First-principles data

formula & symmetry & system & method & remark & result \\
\hline
Ni2Si & Pnma & (100) surface, outer planes as cut: Si/Ni/Ni/Ni at depths of 0.0/0.2/0.9/1.3 Å, axes: 5.0 × 3.7 × 7.0 Å & optB88-vdW//rev-vdW-DF2 & not checked against measurements & surface energy per unit area 2.4 J/m^2 \\
isolated slab with 8 metal-atom layers built from bulk P21/c Hf$_{0.5}$Zr$_{0.5}$O$_2$ in the (110) orientation & - & ordered in alternate Hf and Zr planes, both in-plane lattice constants strained by +1.5%, zero adsorbate coverage & r2SCAN on r2SCAN+rVV10 geometries & not checked against measurements & surface energy per unit area (mean of both faces, relative to the equally strained crystal) 1.5 J/m^2; total energy minus that of the strain-free bulk P21/c structure 477.7 meV per cation; energy of the corresponding bulk at the same strain with respect to unstrained monoclinic (P21/c) bulk 9.6 meV per cation; magnitude of the vacuum-level step across the film 0.03 eV \\
isolated slab with 5 metal-atom layers built from bulk antipolar Pbca HfO$_2$ in the (210) orientation & - & hkl relative to a 10.0 Å × 5.2 Å × 5.0 Å cell, unpassivated & one-shot HSE06 on r2SCAN+rVV10 orbitals and geometries & not checked against measurements & surface energy per unit area (mean of both faces) 1.8 J/m^2; energy with respect to the bulk monoclinic (P21/c) phase 858.3 meV per cation; E(parent bulk) − E(monoclinic P21/c bulk) 56.9 meV per cation \\
a free-standing (100) film of 8 cation layers cut from rock salt (Fm-3m) MgO & - & 2×2 cell, with 1 × (O replaced by 2 Cl) on each face per 35 Å² cell & LDA on r2SCAN+rVV10 geometries & not checked against measurements & surface energy per unit area (mean of both faces, relative to the crystal and free HCl and H2O at 0 K) 1.0 J/m^2; energy relative to the bulk rock salt (Fm-3m) phase and free HCl and H2O at 0 K 138.3 meV per cation; total-energy change per oxygen atom of the bare film replaced by 2 Cl, with uptake of HCl and release of H$_2$O (exothermic if negative) -0.399 eV; magnitude of the vacuum-level step across the film 0.00 eV \\
free-standing rutile (P42/mnm) GeO$_2$(101) slab with 6 cation layers & - & 2×1 in-plane cell, uptake of 2 HCl per face per 46 Å² & LDA on r2SCAN+rVV10 geometries & not checked against measurements & surface energy per unit area (mean of both faces, relative to the crystal and free HCl at 0 K) 0.6 J/m^2; total energy minus the energies of bulk rutile (P42/mnm) and isolated HCl at 0 K 142.6 meV per cation; ΔE$_{ads}$ per HCl vs. the bare slab (exothermic if negative) -1.955 eV \\
free-standing rutile (P42/mnm) TiO$_2$(101) slab with 6 cation layers & - & 2×1 in-plane cell, uptake of 2 HCl per face per 50 Å² & LDA on r2SCAN+rVV10 geometries & not checked against measurements & surface energy per unit area (mean of both faces, relative to the crystal and free HCl at 0 K) 0.2 J/m^2; ΔE$_{ads}$ per HCl vs. the bare slab (exothermic if negative) -1.866 eV \\
TaSi2 & P6422 & (10-12) surface, outer planes as cut: Si/Si2/Si/TaSi at depths of 0.0/0.5/0.9/1.3 Å & optB88-vdW//rev-vdW-DF2 & not checked against measurements & surface energy per unit area (at mid-range chemical potentials) 2.0 J/m^2 \\
isolated slab with 6 metal-atom layers built from bulk antipolar Pbca ZrO$_2$ in the (001) orientation & - & indices based on a 10.1 × 5.3 × 5.1 Å unit cell, -1.5% in-plane biaxial strain, no adsorbates & r2SCAN on r2SCAN+rVV10 geometries & not checked against measurements & surface energy per unit area (mean of both faces, relative to the equally strained crystal) 1.8 J/m^2; total energy minus that of the strain-free bulk P21/c structure 547.7 meV per cation; energy of the corresponding bulk at the same strain with respect to unstrained monoclinic (P21/c) bulk 68.8 meV per cation; magnitude of the vacuum-level step across the film 0.00 eV \\